alpha-Zn₃BPO₇, substitutional Se on the O site (site 1 of 9), sublattice concentration 1/28 by SevenNet-l3i5 (machine-learned potential) → energy of substitution 3.58 eV
Sr₂Ca₂SbBiO (space group I4mm), substitutional P on the Bi site, sublattice concentration 1/5 by HSE06 → energy of substitution -0.23 eV
SiO₂ (space group Cmc2₁), substitutional H on the O site (site 2 of 5), sublattice concentration 1/16 by PBEsol → energy of substitution 6.60 eV
TiCoSn (space group Pnma), substitutional Zn on the Sn site, sublattice concentration 1/8 by HSE06 (remark: doubtful: it includes the strain energy of another functional's geometry) → energy of substitution 0.95 eV
Ga₇AlN₅As₃ (space group P1), substitutional C on the N site (site 3 of 5), sublattice concentration 1/10 by HSE06 (remark: doubtful: it includes the strain energy of another functional's geometry) → energy of substitution 0.89 eV
Al₄CO₄ (space group Cmc2₁), substitutional As on the C site, sublattice concentration 1/6 by PET-OMAD-S (machine-learned potential) → energy of substitution 1.27 eV
V₃Cr₂ (space group I4/mmm), substitutional W on the Cr site, sublattice concentration 1/10 by r2SCAN+rVV10 → energy of substitution 0.06 eV
K₂H₂FeOF₅ (space group C2/c), substitutional Cs on the K site, sublattice concentration 1/8 by PBEsol → energy of substitution 0.10 eV
AgCN4H4 (space group P-1), Hg substituting for Ag, 1 in 4 by LDA (remark: doubtful: it includes the strain energy of another functional's geometry) → energy of substitution 0.78 eV
ordered Hg₀.₅Zn₀.₅Se₀.₂₅Te₀.₇₅ (space group P4̄m2), substitutional vanadium on the Zn site, sublattice concentration 1/8 by SevenNet-l3i5 (machine-learned potential) → energy of substitution 1.09 eV
In₄Al₃As₂Sb₅ (space group Cm), substitutional Zn on the Al site (next to 4 Sb), sublattice concentration 1/9 by r2SCAN+SOC (remark: doubtful: it includes the strain energy of another functional's geometry) → energy of substitution 0.59 eV
Ti₂PBi (space group P6₃/mmc), substitutional Te on the P site, sublattice concentration 1/8 by HSE06 (remark: doubtful: it includes the strain energy of another functional's geometry) → energy of substitution 2.09 eV